Computed values

1. Ni1 Rh2 Ta1 (1 0 0) in I4/mmm, 5.8 Å thick film: MACE-MPA-0 (machine-learned potential) surface energy σ 2.33 J/m^2
2. Ni1 Pt1 Sb4 in P2/m: PBEsol average volume per atom 22.1 Å3/atom
3. scandium monogermanide, (001)-oriented film, approx. thickness 10 Å, Lu instead of the outermost Sc: PBEsol DOS near EF (about ±0.2 eV) 0.676 states/eV per atom
4. NbMoS3Se in Pm, sheet, 2 layers: HSE06+D3(BJ) calculated energy band gap 0.00 eV
5. TiPdZnAl in F-43m, neutral Ti-on-Pd antisite, 32-atom cell, from the pure elements: SCAN+rVV10 (remark: doubtful: it includes the strain energy of another functional's geometry) energy of formation 1.39 eV
6. Hf1 N8 Nb2 Ti5 in I4/mmm, Fe(Ti) center (site 1 of 2), 20% Fe-doped: optB88-vdW DOS near EF (about ±0.4 eV) 0.445 states/eV per atom, spin polarization P close to the Fermi level -0.65 %, cell spin magnetic moment 2.66 μ_B, maximum local spin moment 2.578 μ_B
7. orthorhombic zinc germanium dinitride, Nb(Zn) center, 1/8 substitution: HSE06 (remark: doubtful: the moment doesn't fit the electron count, so bands are partly filled on this k-mesh) calculated largest Eg near the Fermi energy 3.007 eV, calculated energy gap between occupied and unoccupied states 0.000 eV, cell spin magnetic moment 1.25 μ_B, maximum local spin moment 0.705 μ_B; vs measured: undoped ZnGeN2 (Pna21): band gap 3.2 eV
8. Ba1 O4 Sn1 Sr1 in Cmcm, Na(Sr) center, 1/6 substitution: PBEsol energy of substitution 4.36 eV